Calculated properties

amorphous phase of InGaZnO4 (270 K/ps quench), nearest metal to an H on metal at an O vacancy holding one H (charge -1; with two electrons trapped on metals)
functional: HSE06 on r²SCAN geometries
remark: such values missed their lab check; a learned potential made the glass; most sites may ionize in a larger cell; some sites aren't minima in HSE06; some sites include a lasting rearrangement of the glass; most sites are probably less stable than at charge +1
arithmetic mean of the unsigned ⁷¹Ga quadrupole couplings C_Q (eQV_zz/h) at 13 such gallium sites: 22.5 MHz
minimum absolute ⁷¹Ga quadrupolar coupling constant C_Q among 13 sites where that atom is Ga: 7.9 MHz
absolute ⁷¹Ga C_Q (highest of 13 sites where that metal is Ga): 39.9 MHz
1σ scatter in the magnitude of C_Q(⁷¹Ga) over 13 sites occupied by Ga: 8.0 MHz
size of the quadrupole coupling C_Q of ⁷¹Ga (mean over the 9 sites where it's bonded to 3 O and 1 H): 24.4 MHz
size of the quadrupole coupling C_Q of ⁷¹Ga (mean over the 3 sites where it's bonded to 4 O and 1 H): 18.6 MHz